Relaxed structures from a DFT study of Bi on Al's site in ScAl7N8 (Cm)

They can include metastable forms and reference structures, such as a clean host or a free molecule. Learned potentials proposed many of the starting structures, and made any amorphous part.

A periodic cell (Al27BiN32Sc4, charge +1, atomic moments summing to 0.7 μB), relaxed in r2SCAN with forces of up to 0.10 eV/Å left:
64
Lattice="-5.0116 6.3218 5.4805 5.0116 6.3218 -5.4805 -5.0257 6.3218 -5.484" pbc="T T T"
Al 0.021 11.05 -8.172
N -0.646 9.467 -7.409
Al -2.526 9.479 -7.324
Al -2.46 12.645 -7.301
N -0.549 12.645 -7.29
Al -2.526 15.812 -7.324
N 2.336 6.323 -5.459
Al -4.982 9.477 -5.474
N -3.056 9.503 -5.48
Sc -0.013 9.53 -5.477
N 2.056 9.455 -5.471
N -2.983 12.645 -5.487
Al -4.98 15.813 -5.474
N -3.053 15.789 -5.479
Al -2.485 11.087 -4.552
Al -2.484 14.203 -4.552
Al -2.585 7.929 -4.506
N -5.52 8.01 -4.463
Al 2.65 7.964 -4.497
N -5.627 10.942 -4.549
N -0.609 11.174 -4.502
N -5.627 14.349 -4.549
N -5.522 17.279 -4.463
N -0.715 8.001 -4.342
Al -4.997 10.996 -2.819
Al 0.024 11.068 -2.755
Al -4.997 14.293 -2.819
N -3.101 4.723 -2.677
N 1.938 4.757 -2.729
Al -4.991 7.918 -2.691
N -3.102 7.923 -2.677
N 1.939 7.889 -2.73
N -3.091 11.061 -2.727
N -3.09 14.228 -2.727
Al 0.035 4.728 -2.648
Al 0.036 7.92 -2.647
N -5.68 12.644 -2.155
N -0.561 12.646 -1.973
N -0.619 6.324 -1.933
N -5.658 9.5 -1.93
Al -7.569 12.645 -1.901
Al -2.419 12.645 -1.904
Al -2.448 3.148 -1.814
N -0.539 3.131 -1.804
Al -2.51 6.323 -1.829
Al -2.448 9.498 -1.814
N -0.539 9.516 -1.803
Al -4.986 6.323 0.027
N -3.035 6.324 0.023
Sc -0.025 6.324 0.013
Sc -5.026 9.438 0.003
N -2.957 9.514 0.01
N -7.935 12.645 -0.015
Bi -4.991 12.649 -0.016
Sc -0.038 12.643 -0.005
Al -2.473 4.72 0.933
Al -2.473 7.928 0.933
N -5.62 7.795 0.978
Al -7.594 11.041 0.975
Al -2.363 11.004 0.984
N -5.723 10.973 1.136
N -3.102 4.726 2.73
Al -4.986 7.901 2.724
N -3.101 7.921 2.73

A periodic cell (Al27BiN32Sc4, charge +2), relaxed in r2SCAN:
64
Lattice="-5.0116 6.3218 5.4805 5.0116 6.3218 -5.4805 -5.0257 6.3218 -5.484" pbc="T T T"
Al 0.033 10.962 -8.233
N -0.653 9.462 -7.422
Al -2.527 9.47 -7.343
Al -2.554 12.598 -7.278
Al -2.635 15.84 -7.292
N -0.61 12.479 -7.201
N -2.95 6.333 -5.489
Al 0.03 6.317 -5.468
Al -4.97 9.541 -5.536
N -3.036 9.474 -5.471
Sc -0.011 9.502 -5.501
N 2.049 9.499 -5.499
N -2.983 12.639 -5.457
Sc -5.042 12.654 -5.45
Al -4.99 15.802 -5.427
N -3.054 15.814 -5.438
N -5.694 8.011 -4.683
Al -2.386 7.888 -4.614
Al 2.438 7.911 -4.585
N -0.526 7.818 -4.494
N -5.6 10.949 -4.486
Al -2.48 11.071 -4.532
N -0.606 11.141 -4.481
Al -2.479 14.21 -4.533
N -5.615 14.327 -4.482
N -5.605 17.313 -4.493
N -3.087 4.742 -2.72
N 1.924 4.737 -2.736
Al 0.03 4.763 -2.741
Bi -5.005 7.915 -2.73
N -2.878 7.91 -2.729
Al 0.055 7.886 -2.728
N 1.99 7.885 -2.72
N -3.086 11.032 -2.719
Al -4.976 11.129 -2.746
Al 0.03 11.086 -2.746
Al -4.99 14.243 -2.732
N -3.087 14.24 -2.727
N -0.647 12.64 -1.969
N -0.534 3.17 -1.855
N -0.574 6.326 -1.922
N -5.739 9.647 -1.852
Al -2.524 12.648 -1.853
Al -2.446 3.156 -1.838
Al -2.431 6.259 -1.803
Al -2.358 9.544 -1.787
N -0.466 9.488 -1.811
Al -7.461 12.657 -1.845
N -5.55 12.664 -1.824
Sc 0.012 12.601 -0.077
N -3.021 6.32 0.015
N -2.942 9.485 -0.008
N -3.045 12.625 -0.001
Al -4.961 6.298 0.116
Sc -5.007 9.521 0.076
Al -2.462 7.922 0.95
Al -7.49 11.089 0.949
Al -2.461 11.056 0.945
Al -2.459 4.715 0.95
N -5.604 7.814 0.969
N -5.617 11.183 0.999
N -3.087 4.775 2.749
Al -4.993 7.885 2.737
N -3.093 7.887 2.747

A periodic cell (Al27BiN32Sc4), relaxed in r2SCAN with forces of up to 0.12 eV/Å left:
64
Lattice="-5.0116 6.3218 5.4805 5.0116 6.3218 -5.4805 -5.0257 6.3218 -5.484" pbc="T T T"
Al 0.021 10.957 -8.207
N -0.642 9.407 -7.451
Al -2.508 9.466 -7.356
Al -2.518 12.563 -7.263
Al -2.616 15.864 -7.282
N -0.672 12.27 -7.098
N -2.919 6.346 -5.495
Al -4.971 9.514 -5.537
N -3.018 9.479 -5.486
Sc -0.016 9.536 -5.529
N 2.041 9.517 -5.507
Sc -5.04 12.641 -5.452
N -2.997 12.639 -5.435
Al 0.026 12.577 -5.382
Al -4.983 15.811 -5.415
N -3.061 15.813 -5.417
Al -2.341 7.899 -4.592
Al 2.464 7.919 -4.586
N -0.461 7.837 -4.534
N -5.592 10.942 -4.487
Al -2.475 11.071 -4.523
Al -2.469 14.209 -4.539
N -5.617 14.321 -4.499
N -5.598 17.316 -4.484
N -0.612 11.12 -4.419
N 1.922 4.718 -2.756
Al 0.046 4.757 -2.754
N -2.682 7.927 -2.75
Al -4.968 14.231 -2.756
N -3.075 4.748 -2.727
Bi -4.989 7.905 -2.66
Al 0.035 7.892 -2.732
N 1.997 7.882 -2.708
N -3.08 11.037 -2.712
Al -4.984 11.125 -2.728
Al 0.042 11.095 -2.718
N -3.065 14.241 -2.728
N -0.632 12.649 -1.955
N -0.526 3.176 -1.876
N -0.53 6.302 -1.916
Al -2.435 3.168 -1.839
Al -2.404 6.295 -1.834
Al -2.326 9.519 -1.812
N -0.422 9.51 -1.783
N -5.798 9.802 -1.77
Al -2.505 12.646 -1.848
Al -7.441 12.658 -1.85
N -5.534 12.693 -1.843
N -3.016 6.32 0.001
Sc -5.009 9.531 0.05
N -2.926 9.487 -0.024
Al -4.968 12.644 -0.007
N -3.038 12.619 -0.006
N -0.682 1.689 0.733
Al -2.453 4.721 0.945
Al -2.466 7.92 0.933
Al -7.474 11.096 0.942
Al -2.45 11.053 0.936
N -5.599 7.8 0.958
N -5.606 11.203 1.001
N -3.092 4.795 2.735
Al -4.992 7.884 2.726
N -3.092 7.885 2.736
Sc -4.987 6.31 5.429

A periodic cell (Al27BiN32Sc4, charge -2), relaxed in r2SCAN with forces of up to 0.24 eV/Å left:
64
Lattice="-5.0116 6.3218 5.4805 5.0116 6.3218 -5.4805 -5.0257 6.3218 -5.484" pbc="T T T"
Al 0.025 10.998 -8.237
N -0.636 9.405 -7.488
Al -2.499 9.463 -7.371
Al -2.558 12.558 -7.263
Al -2.654 15.849 -7.325
N -0.764 12.136 -7.004
Sc -0.062 9.583 -5.553
N -3.017 9.468 -5.484
N 1.983 9.544 -5.521
N -3.022 12.638 -5.415
Al -0.008 12.593 -5.378
Al -4.991 15.819 -5.422
N -3.079 15.789 -5.422
Sc -4.995 6.391 -5.338
N -0.432 7.828 -4.609
Al -2.316 7.868 -4.605
Al 2.411 7.944 -4.556
N -5.61 10.995 -4.524
Al -2.485 11.074 -4.511
Al -2.479 14.204 -4.527
N -5.631 14.325 -4.509
N -5.638 17.284 -4.497
N -0.632 11.137 -4.368
Al 0.05 4.694 -2.804
N 1.913 4.696 -2.768
Al -0.088 7.885 -2.754
Al -5.016 11.109 -2.752
Al -4.972 14.226 -2.766
N -3.036 4.702 -2.741
Bi -4.774 7.586 -2.673
N -2.41 7.928 -2.747
N 1.899 7.862 -2.701
N -3.091 11.036 -2.703
Al 0.024 11.129 -2.67
N -3.07 14.221 -2.718
N -0.529 3.158 -1.862
Al -2.349 6.248 -1.855
N -0.494 6.228 -1.94
N -5.911 9.868 -1.857
Al -7.44 12.631 -1.862
N -5.532 12.699 -1.871
N -0.616 12.67 -1.861
Al -2.438 3.144 -1.827
Al -2.32 9.519 -1.803
N -0.413 9.537 -1.769
Al -2.488 12.641 -1.817
Sc -5.044 9.405 -0.178
Al 0.025 3.207 -0.031
N -3.021 6.318 -0.024
Sc -0.018 6.34 0.007
N -2.932 9.481 -0.035
N -7.893 12.641 -0.035
Al -4.968 12.604 -0.036
N -3.048 12.618 0.005
N -0.786 1.813 0.788
Al -2.475 4.727 0.936
Al -2.481 7.923 0.916
Al -2.479 11.035 0.922
Al -7.436 11.057 0.909
N -5.566 11.117 0.942
N -5.625 7.783 1.002
N -3.136 4.816 2.703
N -3.09 7.877 2.729
Al -4.995 7.873 2.753

A periodic cell (Al27BiN32Sc4, charge -4), relaxed in r2SCAN with forces of up to 0.19 eV/Å left:
64
Lattice="-5.0116 6.3218 5.4805 5.0116 6.3218 -5.4805 -5.0257 6.3218 -5.484" pbc="T T T"
Al 0.022 10.867 -8.212
N -0.648 9.26 -7.537
Al -2.477 9.498 -7.372
Al -2.612 15.807 -7.361
Al -2.441 12.602 -7.29
N -0.703 11.645 -6.722
Sc -0.103 9.699 -5.602
N -2.929 6.352 -5.48
N -3.013 9.529 -5.505
N 1.961 9.595 -5.533
N -2.999 12.666 -5.438
Al -4.965 15.809 -5.414
N -3.033 15.792 -5.436
Al 0.024 12.561 -5.289
Sc -5.042 6.436 -5.215
N -0.478 7.865 -4.701
Al -2.341 7.936 -4.616
Al 2.397 7.991 -4.551
N -5.585 11.033 -4.542
Al -2.447 11.114 -4.509
Al -2.456 14.2 -4.52
N -5.602 14.291 -4.533
N -5.646 17.236 -4.472
N -0.621 11.136 -4.212
N -3.056 4.695 -2.771
Al 0.032 4.748 -2.826
N 1.909 4.732 -2.769
Al -0.244 7.945 -2.806
N 1.713 7.95 -2.758
N -2.365 8.027 -2.794
Al -4.989 11.092 -2.776
Al -4.951 14.137 -2.787
N -3.086 11.088 -2.696
N -3.053 14.22 -2.707
Al 0.059 11.133 -2.562
Bi -5.157 7.397 -2.394
N -0.614 6.246 -1.994
N -0.52 3.209 -1.882
Al -2.512 6.363 -1.898
N -5.819 9.77 -1.946
N -5.546 12.643 -1.873
Al -2.427 3.175 -1.82
Al -2.345 9.55 -1.808
Al -7.452 12.658 -1.827
Al -2.449 12.657 -1.793
N -0.579 12.687 -1.771
N -0.453 9.578 -1.697
Sc -5.06 9.341 -0.164
Sc -0.011 6.343 -0.091
Al 0.041 3.237 -0.044
N -2.994 6.327 0.038
N -2.964 9.477 -0.018
Al -4.969 12.632 -0.045
N -3.049 12.628 0.011
N -0.805 1.863 0.684
Al -2.452 4.742 0.95
Al -2.462 7.923 0.935
Al -2.485 11.041 0.929
Al -7.439 11.079 0.909
N -5.571 11.121 0.898
N -5.618 7.766 1.096
N -3.091 4.819 2.753
Al -4.986 7.888 2.82
N -3.088 7.894 2.75

A periodic cell (Al27BiN32Sc4, charge -3, atomic moments summing to 0.7 μB), relaxed in r2SCAN with forces of up to 0.32 eV/Å left:
64
Lattice="-5.0116 6.3218 5.4805 5.0116 6.3218 -5.4805 -5.0257 6.3218 -5.484" pbc="T T T"
Al 0.034 11.037 -8.216
N -0.626 9.419 -7.502
Al -2.491 9.462 -7.377
Al -2.553 12.584 -7.278
Al -2.712 15.839 -7.308
N -0.765 12.206 -7.046
Al -5.012 9.467 -5.479
N -2.995 9.465 -5.498
Sc -0.099 9.569 -5.549
N 1.936 9.555 -5.532
Sc -5.046 12.628 -5.446
N -3.022 12.632 -5.414
Al 0.005 12.601 -5.423
Al -4.996 15.835 -5.398
N -3.1 15.773 -5.393
Sc -4.962 6.41 -5.341
Al -2.335 7.848 -4.582
N -0.423 7.806 -4.629
Al 2.315 7.916 -4.569
N -5.618 10.943 -4.507
Al -2.483 11.071 -4.513
Al -2.475 14.194 -4.526
N -5.622 14.323 -4.506
N -5.624 17.319 -4.48
N -0.632 11.153 -4.388
Al 0.064 4.674 -2.786
N 1.924 4.694 -2.765
Bi -4.571 7.8 -2.792
Al -4.961 14.226 -2.765
N -3.029 4.7 -2.74
N -2.198 7.914 -2.702
Al -0.157 7.866 -2.734
N 1.842 7.863 -2.699
Al -5.01 11.044 -2.743
N -3.071 11.033 -2.696
Al 0.023 11.143 -2.683
N -3.06 14.217 -2.712
N -0.522 3.141 -1.855
N -0.475 6.176 -1.895
Al -7.423 12.606 -1.877
N -5.521 12.68 -1.903
N -0.613 12.669 -1.865
Al -2.434 3.139 -1.816
Al -2.35 6.243 -1.836
Al -2.29 9.522 -1.788
N -5.984 9.904 -1.773
Al -2.484 12.639 -1.804
N -0.379 9.577 -1.744
Sc -5.018 9.395 -0.174
N -7.841 12.608 -0.054
N -3.005 6.311 -0.006
N -2.894 9.483 -0.015
Al -5.002 12.572 -0.049
N -3.099 12.579 -0.01
N -0.918 1.739 0.684
Al -2.485 4.704 0.937
Al -2.465 7.916 0.921
Al -7.423 11.033 0.908
Al -2.469 11.048 0.931
N -5.615 7.782 0.993
N -5.559 11.09 0.963
N -3.146 4.814 2.69
N -3.081 7.87 2.73
Al -4.992 7.866 2.75

A periodic cell (Al27BiN32Sc4, charge -1, atomic moments summing to 0.7 μB), relaxed in r2SCAN with forces of up to 0.13 eV/Å left:
64
Lattice="-5.0116 6.3218 5.4805 5.0116 6.3218 -5.4805 -5.0257 6.3218 -5.484" pbc="T T T"
Al 0.014 10.958 -8.214
N -0.64 9.387 -7.469
Al -2.502 9.471 -7.362
Al -2.542 12.555 -7.259
Al -2.615 15.84 -7.316
N -0.735 12.154 -7.017
N -2.904 6.352 -5.497
Al -4.979 9.54 -5.53
N -3.007 9.495 -5.484
Sc -0.052 9.58 -5.537
N 1.997 9.554 -5.513
Sc -5.005 6.385 -5.415
Al 0.02 12.597 -5.369
N -3.01 12.653 -5.42
Al -4.975 15.828 -5.416
N -3.049 15.812 -5.429
N -0.446 7.842 -4.57
Al -2.329 7.903 -4.596
Al 2.436 7.949 -4.577
N -5.594 10.989 -4.515
Al -2.468 11.09 -4.511
Al -2.469 14.215 -4.525
N -5.614 14.334 -4.502
N -5.615 17.31 -4.483
N -0.61 11.144 -4.368
Al 0.043 4.732 -2.795
N 1.912 4.71 -2.764
Al -4.987 11.106 -2.755
Al -4.966 14.212 -2.758
N -3.068 4.746 -2.736
N -2.561 7.94 -2.746
Al -0.008 7.892 -2.746
N 1.95 7.865 -2.705
N -3.076 11.048 -2.702
Al 0.049 11.118 -2.673
N -3.064 14.24 -2.715
Bi -4.879 7.739 -2.607
N -0.53 3.187 -1.875
N -0.514 6.273 -1.943
N -5.811 9.745 -1.891
N -5.535 12.672 -1.854
N -0.608 12.664 -1.884
Al -2.438 3.171 -1.826
Al -2.377 6.286 -1.837
Al -2.317 9.529 -1.803
N -0.411 9.519 -1.773
Al -7.445 12.654 -1.848
Al -2.484 12.652 -1.825
Sc -5.018 9.456 -0.065
N -3.006 6.329 -0.001
Sc -0.016 6.344 0.009
N -2.924 9.493 -0.023
Al -4.966 12.631 -0.021
N -3.044 12.627 0.002
N -0.757 1.784 0.723
Al -2.456 4.734 0.945
Al -2.465 7.931 0.932
Al -7.46 11.093 0.927
Al -2.462 11.055 0.932
N -5.588 11.154 0.948
N -5.611 7.799 0.999
N -3.093 4.801 2.734
N -3.09 7.887 2.738
Al -4.994 7.888 2.754

A periodic cell (Al27BiN32Sc4, charge +1, atomic moments summing to 0.7 μB), relaxed in r2SCAN:
64
Lattice="-5.0116 6.3218 5.4805 5.0116 6.3218 -5.4805 -5.0257 6.3218 -5.484" pbc="T T T"
Al 0.021 10.966 -8.22
N -0.654 9.443 -7.434
Al -2.525 9.474 -7.349
Al -2.544 12.589 -7.271
Al -2.631 15.859 -7.288
N -0.651 12.374 -7.145
N -2.94 6.346 -5.492
Al 0.03 6.325 -5.477
N -3.032 9.483 -5.479
Sc -0.018 9.521 -5.51
N 2.039 9.516 -5.504
Sc -5.048 12.655 -5.452
N -2.997 12.645 -5.446
Al -4.993 15.813 -5.422
N -3.064 15.82 -5.429
N -5.707 8.019 -4.723
Al -2.372 7.9 -4.601
Al 2.449 7.922 -4.589
N -0.501 7.831 -4.511
N -5.601 10.954 -4.489
Al -2.485 11.077 -4.527
N -0.615 11.137 -4.452
Al -2.481 14.217 -4.536
N -5.622 14.332 -4.49
N -5.607 17.321 -4.488
N 1.916 4.734 -2.745
N -3.087 4.753 -2.724
Al 0.031 4.767 -2.749
Bi -5.003 7.914 -2.694
N -2.782 7.928 -2.74
Al 0.048 7.895 -2.73
N 1.991 7.89 -2.716
N -3.088 11.042 -2.715
Al -4.985 11.134 -2.739
Al 0.03 11.097 -2.732
Al -4.985 14.245 -2.742
N -3.082 14.248 -2.726
N -0.646 12.651 -1.962
N -0.536 3.182 -1.867
N -0.556 6.323 -1.921
Al -2.52 12.654 -1.85
Al -2.446 3.17 -1.839
Al -2.422 6.286 -1.82
Al -2.348 9.538 -1.8
N -0.449 9.503 -1.799
N -5.775 9.733 -1.814
Al -7.457 12.665 -1.847
N -5.548 12.685 -1.834
Al 0.048 3.212 -0.053
Sc 0.013 12.624 -0.064
N -3.024 6.327 0.007
N -2.938 9.493 -0.015
N -3.048 12.629 -0.004
Al -4.978 6.283 0.107
Sc -5.011 9.53 0.063
Al -2.461 4.725 0.947
Al -2.47 7.927 0.942
Al -7.489 11.098 0.944
Al -2.461 11.063 0.942
N -5.608 7.813 0.963
N -5.618 11.195 0.997
N -3.096 4.792 2.742
Al -4.999 7.891 2.732
N -3.099 7.893 2.741

A periodic cell (Al27BiN32Sc4, charge -2), relaxed in r2SCAN with forces of up to 0.20 eV/Å left:
64
Lattice="-5.0116 6.3218 5.4805 5.0116 6.3218 -5.4805 -5.0257 6.3218 -5.484" pbc="T T T"
Al 0.011 11.045 -8.123
N -0.677 9.469 -7.415
Al -2.537 9.477 -7.331
Al -2.477 12.642 -7.295
N -0.578 12.637 -7.275
Al -2.539 15.806 -7.327
Al -4.978 9.447 -5.467
N 2.081 9.433 -5.458
N -3.075 9.491 -5.501
N -2.963 12.643 -5.472
Al -4.959 15.845 -5.455
N -3.051 15.805 -5.48
Sc -0.031 9.277 -5.446
Sc -5.042 12.636 -5.346
Al -2.432 11.044 -4.585
N -0.559 11.121 -4.573
Al -2.441 14.232 -4.573
N -5.615 14.404 -4.564
Al -2.611 7.906 -4.473
Al 2.665 7.925 -4.519
N -5.623 10.878 -4.549
N -5.488 7.999 -4.432
N -5.482 17.283 -4.417
N -0.872 8.092 -4.14
Al -5.008 10.996 -2.786
N -3.052 11.04 -2.774
Al 0.03 11.041 -2.81
N -3.074 14.228 -2.751
Al -5.021 14.292 -2.812
N 1.927 4.764 -2.738
Al -5.012 7.906 -2.655
N 1.924 7.875 -2.733
N -3.129 4.73 -2.62
Al 0.003 4.747 -2.62
N -3.15 7.902 -2.608
Al -0.002 7.915 -2.609
N -5.77 12.653 -2.416
N -0.517 12.646 -2.077
N -5.696 9.475 -1.943
Al -7.57 12.647 -1.932
Al -2.359 12.63 -1.946
Al -2.445 3.143 -1.799
N -0.536 3.106 -1.781
Al -2.5 6.321 -1.785
N -0.604 6.324 -1.806
Al -2.428 9.488 -1.813
N -0.519 9.557 -1.752
Bi -4.817 12.544 -0.286
Al -4.982 6.323 0.03
N -2.923 9.512 0.016
Sc -5.025 9.659 0.001
N -2.419 12.635 -0.026
Sc -0.12 12.638 -0.041
N -7.987 12.65 -0.045
N -3.027 6.317 0.056
Al -2.468 4.69 0.935
N -5.584 7.849 0.919
Al -2.461 7.941 0.931
Al -2.334 11.018 0.96
Al -7.603 11.084 1.001
N -5.822 11.004 1.273
N -3.113 4.702 2.719
Al -4.982 7.926 2.672
N -3.116 7.943 2.712

A periodic cell (Al27BiN32Sc4, charge -2), relaxed in r2SCAN with forces of up to 0.28 eV/Å left:
64
Lattice="-5.0116 6.3218 5.4805 5.0116 6.3218 -5.4805 -5.0257 6.3218 -5.484" pbc="T T T"
Al 0.013 11.05 -8.129
N -0.672 9.478 -7.418
Al -2.529 9.477 -7.327
Al -2.467 12.642 -7.295
N -0.569 12.642 -7.276
Al -2.528 15.807 -7.327
Sc -0.012 9.281 -5.462
Al -4.958 9.444 -5.461
N 2.096 9.443 -5.463
N -3.053 9.484 -5.488
N -2.95 12.642 -5.471
Al -4.958 15.84 -5.461
N -3.054 15.799 -5.489
Sc -5.028 12.642 -5.347
N -5.608 10.88 -4.555
Al -2.424 11.047 -4.58
N -0.553 11.114 -4.57
Al -2.423 14.238 -4.58
N -5.608 14.403 -4.554
Al -2.593 7.891 -4.474
Al 2.679 7.936 -4.521
N -5.476 8.001 -4.425
N -5.476 17.283 -4.425
N -0.831 8.014 -4.175
Al -5.003 10.993 -2.798
N -3.052 11.049 -2.763
Al 0.043 11.038 -2.812
N -3.051 14.236 -2.764
Al -5.002 14.291 -2.796
N 1.934 4.765 -2.736
N 1.935 7.876 -2.736
N -3.133 4.735 -2.612
Al 0.008 4.735 -2.613
Al -4.998 7.912 -2.649
N -3.132 7.907 -2.613
Al 0.009 7.905 -2.613
N -5.751 12.642 -2.407
N -0.503 12.642 -2.08
N -5.683 9.485 -1.937
Al -7.556 12.641 -1.931
Al -2.344 12.643 -1.949
Al -2.426 3.15 -1.808
N -0.518 3.092 -1.765
Al -2.491 6.32 -1.787
N -0.594 6.32 -1.805
Al -2.426 9.492 -1.807
N -0.518 9.548 -1.766
Bi -4.801 12.647 -0.293
Al -4.971 6.32 0.03
N -2.915 9.519 0.018
Sc -5.024 9.682 0.02
N -7.972 12.642 -0.046
N -2.405 12.642 -0.03
Sc -0.105 12.642 -0.042
N -3.017 6.32 0.055
Al -2.454 4.696 0.932
N -5.564 7.847 0.911
Al -2.454 7.944 0.933
Al -2.333 11.027 0.959
Al -7.605 11.07 1.006
N -5.845 10.943 1.307
N -3.101 4.7 2.715
Al -4.968 7.924 2.669
N -3.101 7.939 2.716

A periodic cell (Al55BiN64Sc8, charge +2), relaxed in r2SCAN with forces of up to 0.15 eV/Å left:
128
Lattice="-10.0372 -6.3218 -0.0035 10.0372 -6.3218 0.0035 0.0141 -6.3218 10.9645" pbc="T T T"
N -2.938 -9.484 0.006
Al 0.039 -9.48 0.016
N 1.98 -9.467 0.007
Bi -5.014 -6.321 0.004
N -2.845 -6.322 0.012
Al 5.058 -6.322 0.034
N 7.011 -6.322 0.016
N -2.938 -3.16 0.006
Al 0.039 -3.164 0.015
N 1.98 -3.177 0.006
Al -2.445 -11.065 0.951
N -0.558 -10.972 0.985
Al 2.453 -11.03 0.97
Al -2.388 -7.982 0.987
N -0.54 -7.998 0.997
Al -7.584 -7.935 0.965
Al 2.549 -7.877 0.953
Al 7.591 -7.901 0.954
N 4.434 -7.791 1.005
N 4.434 -4.852 1.004
Al 2.55 -4.765 0.953
Al -2.388 -4.662 0.986
N -0.54 -4.646 0.997
N -0.559 -1.672 0.984
N -5.679 -7.966 1.093
N -5.679 -4.676 1.094
Al -4.976 -11.091 2.758
N -3.068 -11.076 2.752
Al 5.075 -11.051 2.841
Al 0.019 -11.043 2.764
N 1.925 -11.046 2.775
Al -10.018 -7.922 2.759
N -8.112 -7.919 2.771
Al -4.963 -7.915 2.836
N -3.072 -7.89 2.751
Al 0.056 -7.92 2.765
N 1.956 -7.916 2.763
Al 5.061 -7.874 2.762
N 6.969 -7.89 2.756
N -3.072 -4.755 2.75
Al 0.056 -4.723 2.764
N 1.956 -4.727 2.763
N -0.628 -9.476 3.545
N -5.634 -6.322 3.53
N -0.628 -3.166 3.545
Al 2.506 -12.644 3.646
Al 2.518 -6.322 3.649
N 4.4 -6.322 3.553
Al -2.434 -12.644 3.658
N -0.52 -12.644 3.667
Al -7.459 -9.487 3.667
N -5.539 -9.497 3.674
Al -2.502 -9.493 3.651
Al 2.578 -9.478 3.671
N 4.498 -9.468 3.677
Al 7.535 -9.474 3.655
Al -2.425 -6.322 3.665
N -0.515 -6.321 3.66
N -2.944 -12.644 5.48
Al 0.05 -12.644 5.511
N 2.004 -12.644 5.498
Sc 5.01 -12.644 5.49
N -7.971 -9.478 5.48
Al -4.973 -9.48 5.506
N -3.025 -9.482 5.5
Sc -0.004 -9.483 5.48
N 2.066 -9.488 5.483
Al 5.064 -9.486 5.51
N 7.012 -9.484 5.504
Sc 10.034 -9.482 5.483
N -2.957 -6.322 5.477
Al 0.039 -6.322 5.511
N 1.992 -6.322 5.5
Sc 5.024 -6.322 5.478
Al -2.447 -14.21 6.41
Al 2.565 -14.239 6.426
Al -2.447 -11.077 6.411
Al 7.575 -11.081 6.431
Al -7.489 -11.043 6.41
N -5.606 -10.961 6.441
Al 2.565 -11.048 6.426
N 4.431 -8.004 6.444
Al -2.463 -7.884 6.427
Al 2.547 -7.922 6.414
N -0.57 -14.129 6.472
N -0.57 -11.158 6.471
N 4.45 -10.967 6.474
N -5.587 -7.999 6.47
N -0.583 -7.808 6.465
N -0.583 -4.835 6.465
N -3.068 -14.235 8.237
Al 0.065 -14.212 8.22
N 1.964 -14.21 8.237
N -8.11 -11.061 8.222
N -3.068 -11.053 8.237
Al 0.065 -11.076 8.22
N 1.964 -11.078 8.237
Al 5.063 -11.056 8.226
Al -4.959 -10.978 8.153
N 6.97 -11.045 8.248
Al 5.079 -7.989 8.157
Al -4.975 -7.911 8.224
N -3.068 -7.921 8.245
Al 0.02 -7.893 8.219
N 1.927 -7.905 8.225
Al 0.02 -4.751 8.219
N -5.608 -12.645 8.93
Al -2.421 -12.644 9.041
N -0.575 -12.644 9.017
N -5.629 -9.488 9.031
N 4.408 -9.479 9.034
N -0.605 -6.322 9.032
Al -2.415 -15.806 9.136
N -0.507 -15.797 9.142
Al 2.516 -15.801 9.117
Al -7.551 -12.644 9.074
Al 2.599 -12.644 9.138
Al 7.543 -12.644 9.124
Al -2.415 -9.482 9.136
N -0.508 -9.491 9.142
Al 2.517 -9.487 9.117
N 4.517 -12.644 9.154
Sc 5.051 -15.723 10.954
Sc -10.012 -12.644 10.955
N -7.884 -12.643 10.954
Sc 0.035 -12.643 10.96
N 2.09 -12.643 10.962
Sc 5.051 -9.564 10.953
